DFT results

Compound	Symmetry	System	Functional	Remark	²⁷Al Fermi contact coupling A_iso [MHz]	²⁷Al dipolar hyperfine coupling b (A_∥ = a_iso + 2b) [MHz]
wurtzite AlN	P6_3mc, #186	Ti_Al–Mg_Al, charge -1, spin 1/2, about Cs symmetry, nucleus: Al with 4 N at 1.87 to 1.91 Å, 3.18 Å from the atom with the most spin, mean of 2 alike	PBEsol on HSE06 geometries	the isotropic part lacks core polarization	11.4	1.18
α-Al2O3	-	Be_Al defect, charge +1, spin 1, about C1 symmetry, nucleus: Al with 6 O at 1.82 to 1.98 Å, 1.89 Å from the atom with the most spin	DD-PBE0 on HSE06 geometries	the isotropic part lacks core polarization	-12.0	0.69